Computed values

Calculations on hexagonal Sn2Al3AgCa3 [P-62m, hexagonal] with TM (remark: doubtful: it includes the strain energy of another functional's geometry) yield an E_form of -0.44 eV/atom.
Calculations on rhombohedral AuSr2P [R-3m, rhombohedral] with PET-MAD-S 1.6 (machine-learned potential) yield an E_form of -1.02 eV/atom.